Simulation summary

amorphous InGaZnO4, O atom (bonded to 2 Ga and 1 Zn; 3.69 Å from the defect) at an O vacancy holding one H (charge +1; as H on metal; the missing O was bonded to 3 In and 1 Zn; nearest metals In at 2.1 Å, In at 2.3 Å, In at 2.4 Å, Zn at 2.4 Å and Zn at 3.0 Å) by r²SCAN (remark: such values missed their lab check; a learned potential made the glass) → quadrupole coupling C_Q of ¹⁷O 3.85 MHz, field-gradient asymmetry η 0.82